GGA-PBE run on La2YIr3Sn3 (Amm2), (031) surface finished: surface energy = 1.1 J m-2
r²SCAN run on Al5Ni2Zr (I4/mmm) finished: enthalpy of formation = -0.6 eV atom⁻¹
HSE (25% exact exchange, 33% in cubic BN) defect energies in mass action run on Be-doped BAs (10^18.72 cm⁻³) grown at 900 °C with an anion share of 0.33 (remark: in holes, at the solubility limit) finished: log10 of the maximum achievable doping in cm⁻³ = 19.04
r²SCAN run on F2LiRb (C2/c) finished: ρ_calc = 3.48 g/cm3, decomposition energy (negative if stable) = 4 meV/atom, cohesive energy = 4.04 eV atom⁻¹